{"formula": "hydroxylated monoclinic HfO2(-111), with 2.3 terminal OH and 2.3 bridging OH per nm²", "case": "surface O atom (bonded to H and Hf, and to Si of the adsorbate; donating an H bond to Br; 0.1 Å above the adsorbate-free surface's top heavy atom) beside reacted SiBr4 (split into Br3Si (on Hf and O) and Br (on Hf)), coverage 0.76 per nm²", "xc": "r2SCAN ΔSCF on r2SCAN+rVV10 geometries", "remark": "its lab check passed, but had no case like this; other products may be lower", "core-level O 1s binding energy (from the vacuum level of the adsorbate-free surface, calibrated to one measured line) [eV]": 537.65, "core-level O 1s binding-energy shift (relative to the substrate's own line) [eV]": 2.44, "initial-state part of the O 1s shift (relative to the substrate's own line) [eV]": 1.48, "final-state (screening) part of the O 1s shift (relative to the substrate's own line) [eV]": 0.96}